| compound | symmetry | case | method | remark | defect formation enthalpy ΔHf [eV] |
|---|---|---|---|---|---|
| Mo₂SSe₂Te | Pmn2₁ | neutral missing Te atom, 24-atom supercell, referenced to the pure elements | MS-B86bl | doubtful: it includes the strain energy of another functional's geometry | 1.95 |
| Ru2CuO6 | P42/mnm | neutral Cu vacancy, 36-atom cell, from the pure elements | DFT-PBEsol | - | 1.85 |
| Ca2Rh4Sn3Sb | P-4m2 | neutral Rh vacancy (site 3 of 3), 30-atom cell, from the pure elements | DFT-PBEsol | - | 0.90 |
| Al₃Au₂Hf₂IrZr | Amm2 | neutral missing Au atom, 36-atom supercell, referenced to the pure elements | DFT-r2SCAN | - | 3.31 |
| Zr2Fe3Rh | P63/mmc | neutral Zr-on-Fe antisite, 36-atom cell, from the pure elements | DFT-r2SCAN | doubtful | -3.83 |
| ordered Ge₀.₅₆₂₅Si₀.₄₃₇₅ | R3m | neutral missing Ge atom (site 6 of 9), 48-site supercell, μ_Ge at the Ge-rich limit | PET-MAD-S 1.6 (machine-learned potential) | - | 2.61 |
| AsGa₃Pt₄Sr₂ | C222 | neutral missing Ga atom (5-fold site), 30-atom supercell, referenced to the pure elements | DFT-HSE06 | doubtful: it includes the strain energy of another functional's geometry | 1.97 |
| As₄GaIn₅P₂ | P3m1 | neutral In on the P site (next to 4 In), 36-atom supercell, referenced to the pure elements | AM05 | doubtful: it includes the strain energy of another functional's geometry | 2.26 |